Computed values

hexagonal La2O3 in No. 164, vanadium-for-La substitution, total magnetic moment 1 μB for q = +3 and 0 μB for q = +2
functional: DD-r²SCAN
remark: such values missed their lab check
Franck–Condon shift dFC in charge state +3, from the geometry of charge state +2: 1.09 eV
Huang–Rhys factor in charge state +3, starting from the geometry of charge state +2: 39
effective phonon energy at charge +3, +3/+2 configuration coordinate: 23 meV
Franck–Condon shift dFC in charge state +2, from the geometry of charge state +3: 1.20 eV
Huang–Rhys factor in charge state +2, starting from the geometry of charge state +3: 41
effective phonon energy at charge +2, +3/+2 configuration coordinate: 25 meV